{"formula": "TiNb₂MoO₆", "sg": "R3", "xc": "PBEsol", "reflectivity at 589 nm [%]": 45.12, "RI at 589 nm": 2.909, "optical constant k at λ = 589 nm": 2.434, "RI at 193 nm": 2.042, "optical constant k at λ = 193 nm": 0.946}
{"formula": "InGa₄AlN₆", "sg": "P3", "case": "-1% uniaxial strain parallel to [0001]", "xc": "HSE06", "reflectivity at 589 nm [%]": 15.29, "RI at 589 nm": 2.284, "optical constant k at λ = 589 nm": 0.000, "RI at 193 nm": 2.759, "optical constant k at λ = 193 nm": 0.781}
{"formula": "Ta₅MoSi₂", "sg": "P4̄m2", "xc": "r²SCAN", "reflectivity at 589 nm [%]": 55.31, "RI at 589 nm": 3.823, "optical constant k at λ = 589 nm": 3.310, "RI at 193 nm": 1.907, "optical constant k at λ = 193 nm": 2.618}
{"formula": "Cr₃NiAl₄", "sg": "P4/mmm", "xc": "r²SCAN", "reflectivity at 589 nm [%]": 48.40, "RI at 589 nm": 3.152, "optical constant k at λ = 589 nm": 2.682, "RI at 193 nm": 2.263, "optical constant k at λ = 193 nm": 2.193}
{"formula": "antiperovskite Sr₃SnO", "case": "(001) biaxial strain, ε = -3%", "xc": "r²SCAN", "reflectivity at 589 nm [%]": 33.22, "RI at 589 nm": 3.181, "optical constant k at λ = 589 nm": 1.254, "RI at 193 nm": 1.051, "optical constant k at λ = 193 nm": 1.359}
{"formula": "Nb4W5Ta", "sg": "P4/mmm", "xc": "PBEsol", "reflectivity at 589 nm [%]": 55.45, "RI at 193 nm": 0.996, "optical constant k at λ = 193 nm": 3.128}
{"formula": "MnP-type MoAs", "xc": "r²SCAN", "reflectivity at 589 nm [%]": 45.95, "RI at 589 nm": 3.253, "RI at 193 nm": 2.081, "optical constant k at λ = 193 nm": 2.702}
{"formula": "W₂Ru", "sg": "I4/mmm", "xc": "SCAN+rVV10", "reflectivity at 589 nm [%]": 57.87, "RI at 589 nm": 2.955, "optical constant k at λ = 589 nm": 3.523, "RI at 193 nm": 1.820, "optical constant k at λ = 193 nm": 3.317}
{"formula": "FeRhNi₄", "sg": "Amm2", "xc": "r²SCAN", "reflectivity at 589 nm [%]": 68.34, "RI at 589 nm": 3.140, "optical constant k at λ = 589 nm": 4.746, "RI at 193 nm": 1.089, "optical constant k at λ = 193 nm": 1.868}
{"formula": "NbMo2CrN4", "sg": "P3m1", "xc": "SCAN", "reflectivity at 589 nm [%]": 56.61, "RI at 589 nm": 2.595, "optical constant k at λ = 589 nm": 3.316, "RI at 193 nm": 2.104, "optical constant k at λ = 193 nm": 1.643}
{"formula": "TiSe5", "sg": "Cmcm", "case": "+2.4% biaxial strain in the (010) plane", "xc": "r2SCAN+D3(BJ)", "reflectivity at 589 nm [%]": 44.88, "RI at 589 nm": 2.537, "RI at 193 nm": 1.091, "optical constant k at λ = 193 nm": 1.390}
{"formula": "SnS", "sg": "Amm2", "xc": "r2SCAN+rVV10", "reflectivity at 589 nm [%]": 45.90, "RI at 589 nm": 4.619, "optical constant k at λ = 589 nm": 1.607, "RI at 193 nm": 1.505, "optical constant k at λ = 193 nm": 2.103, "measured": "SnS (orthorhombic): refractive index 3.6 (single crystal, infrared, extrapolated to zero wavelength, excluding lattice and free-carrier parts, infrared reflection)"}